Calculations on Hf2TiSiO8 (P2/m) with PBEsol yield a formation energy of -3.21 eV per atom.